At the r2SCAN+D3(BJ)-ATM level, CaIn2TiO6 [No. 146] shows an average high-frequency dielectric constant of 4.549, a zero-frequency electronic refractive index (directional average) of 2.133 and a n_e − n_o of -0.079.

At the EAM (force field) level, TiCuAl4 [No. 156] shows a cell volume per atom of 16.2 Å³/atom.

According to PET-OMAD-S (machine-learned potential), InAl2N3 [P3m1] (at 4.5 GPa) has a directionally averaged lattice thermal conductivity κ_L at 300 K of 80.88 W/m-K, an in-plane (⊥ c) lattice thermal conductivity at 300 K of 101.4 W/m-K, a c-axis κ_lat at 300 K of 39.75 W/m-K and an average lattice thermal conductivity of the isotopically pure crystal at 300 K of 81.34 W/m-K.

At the MS1 level, GaAl3As3Sb [No. 25] (remark: doubtful: the cell isn't fully relaxed) shows an electron effective mass of 0.15 m_e.

At the r2SCAN meta-GGA level, MoPt4 [I4/m] shows a density of 19.16 g/cm³, an average nearest-neighbour interatomic distance of 2.743 angstrom, a lattice parameter along the a axis of 6.237 angstrom, a unit cell dimension c of 3.905 angstrom and an average distance from the Pt site to its 12 nearest neighbors of 2.783 angstrom.

According to r2SCAN meta-GGA, AgIn3As2Te2 [No. 115] has a formation energy of -0.37 eV/atom.

At the MACE-MPA-0 (machine-learned potential) level, TiAsH [No. 216] shows a cell volume per atom of 15.5 Å³/atom.

According to r2SCAN+rVV10, CoPdP [No. 129] has a formation energy of -0.58 eV/atom.